First-principles data

DFT-PBEsol predicts that an Ag_V center (12-fold site) in V5Se4 in I4/m, tetragonal (1 in 15) has a substitution energy of 2.48 eV.
hybrid DFT (HSE06) gives a Bi_Te center (next to 3 Ba, 2 Ca and 1 Sr) in Ba2SrCaTe4 in P2/m, monoclinic (1 in 16) (remark: doubtful: it includes the strain energy of another functional's geometry) a substitution energy of 2.83 eV.
hybrid DFT (HSE06) gives a Te_As center in Li2ThAs2 in P-3m1, trigonal (1 in 18) (remark: doubtful: it includes the strain energy of another functional's geometry) a substitution energy of 0.22 eV.
r2SCAN+rVV10 gives Nb substituting for Mg (4-fold site) in Mg2SiO4 in Cmc21 (1 in 12) (remark: doubtful: it includes the strain energy of another functional's geometry) a substitution energy of 5.55 eV.
DFT (r2SCAN) predicts that a Sn_Ti center in TiGaF6 in R-3, rhombohedral (1 in 4) (remark: doubtful: the run may have ended in a false, metastable or unconverged electronic or spin state) has a substitution energy of 4.12 eV.
DFT (LDA) predicts that a Se_O center (site 2 of 3) in RbSO2H in C2/m, monoclinic (1 in 16) (remark: doubtful: it includes the strain energy of another functional's geometry) has a substitution energy of 4.34 eV.
DFT-PBEsol predicts that a Nb_Hf center (site 2 of 3) in Hf6C5 in R-3m, rhombohedral (1 in 18) has a substitution energy of 0.65 eV.
r2SCAN+D3(BJ)-ATM predicts that a Sr_Ca center in Ca2RhAgN in P4/mmm, tetragonal (1 in 12) has a substitution energy of 0.29 eV.
PET-OMat-S (machine-learned potential) gives a Sc_Hf center in Hf2Zr3TiN6 in C2/m, monoclinic (1 in 6) a substitution energy of -0.49 eV.
DFT (r2SCAN) predicts that a Hf_U center in USbTe in P4/nmm, tetragonal (1 in 8) has a substitution energy of 1.24 eV.
MACE-MPA-0 (machine-learned potential) predicts that an Er_Mo center in MgMoN2 in P6_3/mmc, hexagonal (1 in 8) has a substitution energy of -0.72 eV.
SCAN predicts that a Nb_Zr center in Zr2Si in I4/mcm, tetragonal (1 in 16) (remark: doubtful: it includes the strain energy of another functional's geometry) has a substitution energy of 0.31 eV.